{"compound": "CuNi₃", "space_group": "#139", "system": "under 6 GPa", "method": "PBEsol", "computed bandgap energy [eV]": 0.00}
{"compound": "CoFe", "space_group": "#221", "expt.": "saturation moment per atom = 2.35 μB (CuZn type, 0 K, ordered state)", "method": "PBEsol", "magnetization M [μB per atom]": 2.20}
{"compound": "ScInYN₃", "space_group": "#164", "method": "PBE", "B0 [GPa]": 170}
{"compound": "beta-SnS", "system": "uniaxial strain ∥ [001]: +2.4%, transverse dimensions constant", "expt.": "unstrained SnS (Pnma): electron mass = 0.45 m_e (density-of-states, approximate)", "method": "mBJ", "conduction-band effective mass [m₀]": 0.24}
{"compound": "TaNS", "space_group": "#12", "method": "r²SCAN", "E_form [eV/atom]": -1.00}
{"compound": "ordered In₀.₅Al₀.₂₅Ga₀.₂₅As", "space_group": "#6", "system": "+2.25% equibiaxial strain in (010), other strain components zero", "method": "PBE", "E(ε) − E(0) [meV atom⁻¹]": 9.774, "average in-plane stress (tensile positive) [GPa]": 2.703}
{"compound": "Sr₂TiNbO₆", "space_group": "#123", "system": "-3% (001) biaxial strain", "method": "MACE-MPA-0 (machine-learned potential)", "remark": "without LO-TO splitting", "highest-frequency Γ mode without LO–TO splitting [cm⁻¹]": 798}
{"compound": "ordered In₀.₅Ga₀.₅N", "space_group": "#156", "method": "PET-OMat-S+D3(BJ) (machine-learned potential)", "cell volume per atom [Å³/atom]": 13.6}
{"compound": "Ga8As7P", "space_group": "P3m1", "method": "r²SCAN", "cell volume per atom [Å³/atom]": 22.4}
{"compound": "WMoAl10", "space_group": "P312", "method": "PBEsol", "E_form [eV/atom]": -0.20}
{"compound": "YInN₂", "space_group": "#129", "method": "PET-MAD-S 1.6+D3(BJ) (machine-learned potential)", "cell volume per atom [Å³/atom]": 13.5}
{"compound": "ordered In₀.₅Al₀.₅P", "space_group": "#160", "method": "r²SCAN+rVV10", "conduction-band effective mass [m₀]": 0.36}